Computed values

When the point defect V_Te^0 (site 1 of 2) in Sc4GaTe2Se (P2/m) (32-site supercell, all Δμ = 0 relative to the elemental phases) is calculated with r²SCAN, the energy of formation is 3.81 eV.
When a neutral Se-on-W antisite (site 2 of 2) in W2CrS4Se2 (P3m1) (36-atom cell, from the pure elements) is calculated with r2SCAN+rVV10 (remark: doubtful: the cells may be in different spin or electronic states, so their differences needn't come from the stated change), the energy of formation is 6.83 eV.
We ran r²SCAN on the point defect Mo_Hf^0 (site 3 of 3) in Hf3MoC2Si2 (P3m1) (32-site supercell, all Δμ = 0 relative to the elemental phases) and found that its energy of formation is 1.60 eV.
We ran r²SCAN on the point defect V_Au^0 (next to 12 Au) in CaAu7 (Fm-3m) (32-atom simulation cell, Au-rich chemical potentials) and found that its energy of formation is 0.63 eV.
We ran r²SCAN on the point defect V_As^0 (next to 4 Al and 2 Ga) in GaAl6P3As4 (P-1) (28-site supercell, all Δμ = 0 relative to the elemental phases) and found that its energy of formation is 0.44 eV.
We ran LAK on the point defect O_i^0 in RbNaSe (P4/nmm) (24-site supercell, all Δμ = 0 relative to the elemental phases) (remark: doubtful: it includes the strain energy of another functional's geometry) and found that its energy of formation is -1.20 eV.
We ran r²SCAN on the point defect Sn_Na^0 (site 2 of 2) in Na2CdSnCl6 (R3) (30-site supercell, all Δμ = 0 relative to the elemental phases) (remark: doubtful: the run may have ended in a false, metastable or unconverged electronic or spin state) and found that its energy of formation is 4.37 eV.
We ran BEEF-vdW on the point defect Ti_Cu^0 in Ti2CuAl3 (R-3m) (48-site supercell, all Δμ = 0 relative to the elemental phases) (remark: doubtful: it includes the strain energy of another functional's geometry) and found that its energy of formation is 1.18 eV.
We ran MACE-MPA-0 (machine-learned potential) on the point defect O_i^0 in Ta3Bi2S6 (P6_3/mcm) (44-site supercell, all Δμ = 0 relative to the elemental phases) and found that its energy of formation is -1.12 eV.
We ran PBEsol on the point defect C_i^0 in La4IrPdTe2 (P2/m) (32-site supercell, all Δμ = 0 relative to the elemental phases) and found that its energy of formation is 1.67 eV.
When a neutral Pd-on-Hf antisite (site 1 of 3) in Hf5Co4Pd (P4/mmm) (40-atom cell, from the pure elements) is calculated with MACE-MPA-0 (machine-learned potential), the energy of formation is -0.11 eV.
When the point defect V_Ga^0 in IrPdCuGa (F-43m) (32-site supercell, all Δμ = 0 relative to the elemental phases) is calculated with HSE06 (remark: doubtful: it includes the strain energy of another functional's geometry), the energy of formation is 4.38 eV.
We ran HSE06+D3(BJ) on the point defect Sn_Zr^0 in Hf2Zr2SnS10 (P-1) (30-site supercell, all Δμ = 0 relative to the elemental phases) (remark: doubtful: it includes the strain energy of another functional's geometry) and found that its energy of formation is 3.92 eV.
When the point defect V_I^0 (site 2 of 3) in Na4AgI5 (R-3m) (30-site supercell, all Δμ = 0 relative to the elemental phases) is calculated with WC (remark: doubtful: it includes the strain energy of another functional's geometry), the energy of formation is 4.00 eV.
When the point defect V_Rh^0 (12-fold site) in ZrRh5P (P4/mmm) (28-site supercell, all Δμ = 0 relative to the elemental phases) is calculated with PBEsol, the energy of formation is 2.33 eV.
We ran HSE06 on the point defect Pt_Ir^0 (site 3 of 3) in Mo2Ir5Pt (Amm2) (32-site supercell, all Δμ = 0 relative to the elemental phases) (remark: doubtful: it includes the strain energy of another functional's geometry) and found that its energy of formation is 0.23 eV.
We ran r2SCAN+rVV10 on the point defect Li_i^0 in stillwellite-type lead borophosphate (24-site supercell, all Δμ = 0 relative to the elemental phases) and found that its energy of formation is 0.62 eV.
We ran optB86b-vdW on a neutral W vacancy (site 2 of 2) in NbW2S3Se3 (P3m1) (36-atom cell, from the pure elements) (remark: doubtful: it includes the strain energy of another functional's geometry) and found that its energy of formation is 5.00 eV.
When a neutral H interstitial in FrLiPo (P4/nmm) (24-atom cell, from the pure elements) is calculated with r²SCAN, the energy of formation is 1.96 eV.
When the point defect Pt_Sc^0 in ScPt3Al2 (P6_3/mmc) (48-site supercell, all Δμ = 0 relative to the elemental phases) is calculated with rMS-RPBEl (remark: doubtful: it includes the strain energy of another functional's geometry), the energy of formation is 3.34 eV.
When the point defect Cu_Pd^0 (next to 11 Cu and 1 Pd) in Pd3Cu13 (Amm2) (32-atom simulation cell, Pd-rich chemical potentials) is calculated with r2SCAN+rVV10, the energy of formation is 0.47 eV.
When a neutral Se-on-Te antisite (site 2 of 3) in Ta2Pt2Se5Te3 (P3m1) (36-atom cell, from the pure elements) is calculated with SevenNet-0 (machine-learned potential) (remark: doubtful: it includes the strain energy of another functional's geometry), the energy of formation is -0.75 eV.
We ran r²SCAN on the point defect V_Ga^0 (site 4 of 5) in Ga5AlP3Sb3 (Pmm2) (24-site supercell, all Δμ = 0 relative to the elemental phases) and found that its energy of formation is 4.09 eV.
We ran r²SCAN on the point defect Pb_Se^0 in Pb2SeTe (P4/nmm) (32-site supercell, all Δμ = 0 relative to the elemental phases) and found that its energy of formation is 2.78 eV.